Calculated properties

When a neutral aluminum antisite on the tantalum site in Al<sub>4</sub>Ru<sub>5</sub>Ta (space group #123) (40-atom cell, chemical potentials of the pure elements) is calculated with DFT-r2SCAN, the formation energy is -0.45 eV.